DFT results

## a-GaZnO (Ga:Zn = 1:5), Zn atom (with a share of the trapped electrons; neighbours O at 1.97, 1.98 and 2.12 Å; nearest metal Zn at 2.49 Å; 1.86 Å from the defect) at an O vacancy (charge 0; the missing O was bonded to 1 Ga and 3 Zn; nearest metals Zn at 1.4 Å, Zn at 1.8 Å, Zn at 1.9 Å, Ga at 3.0 Å and Zn at 3.4 Å)
HSE06 ΔSCF on r2SCAN geometries results
remark: not checked against measurements; a learned potential made the glass; includes a lasting rearrangement of the glass
XPS chemical shift ΔEb of the Zn 2p level relative to its mean in the defect-free film: -0.23 eV

## a-InZnO (In:Zn = 1:5), Zn atom (with a share of the trapped electrons; neighbours O at 2.00, 2.03 and 2.06 Å; nearest metal Zn at 2.53 Å; 1.88 Å from the defect) at an O vacancy holding one H (charge -1; as H on metal; the missing O was bonded to 4 Zn; nearest metals Zn at 1.7 Å, Zn at 1.8 Å, Zn at 1.9 Å, Zn at 2.1 Å and Zn at 3.2 Å)
HSE06 ΔSCF on r2SCAN geometries results
remark: not checked against measurements; a learned potential made the glass; it may ionize in a larger cell; metals trap two of the electrons, and in HSE06 such forms are almost never as stable as charge +1; without the cell's charged background, about 0.2 eV higher per unit of positive charge
XPS chemical shift ΔEb of the Zn 2p level relative to its mean in the defect-free film: -0.37 eV